Calculated properties

Be₂TeSe (I4̄2d) by r2SCAN with spin-orbit coupling -> r2SCAN overall share of valence-band-edge spins along a single axis 50 %, r2SCAN spin splitting at the conduction band minimum 0.000 meV, linear spin-splitting coefficient at the conduction band minimum (r2SCAN) 0.00 eV Å, Rashba character of the spin texture around the conduction band minimum in r²SCAN 0.00 %, valley splitting at the valence band maximum (r2SCAN) 0.000 meV
CuGaTeSe (I2₁2₁2₁) by r2SCAN with spin-orbit coupling -> r2SCAN overall share of valence-band-edge spins along a single axis 87 %, r2SCAN spin splitting at the conduction band minimum 0.000 meV, linear spin-splitting coefficient at the conduction band minimum (r2SCAN) 0.13 eV Å, Rashba character of the spin texture around the conduction band minimum in r²SCAN 0.00 %, r²SCAN single-axis weight of the spin polarisation at the bottom of the conduction band 72 %, overall proportion of CBM spin polarization along one axis from r2SCAN 72 %
HgBeTe₂ (I4̄2d) by r2SCAN with spin-orbit coupling -> r2SCAN overall share of valence-band-edge spins along a single axis 50 %, r2SCAN spin splitting at the conduction band minimum 5 meV, valley splitting at the valence band maximum (r2SCAN) 0.000 meV
Hg₂CdS₃ (Cc) by r2SCAN with spin-orbit coupling -> r2SCAN overall share of valence-band-edge spins along a single axis 52 %, r2SCAN spin splitting at the conduction band minimum 0.000 meV, linear spin-splitting coefficient at the conduction band minimum (r2SCAN) 0.07 eV Å, Rashba character of the spin texture around the conduction band minimum in r²SCAN 59 %, r²SCAN single-axis weight of the spin polarisation at the bottom of the conduction band 68 %, overall proportion of CBM spin polarization along one axis from r2SCAN 68 %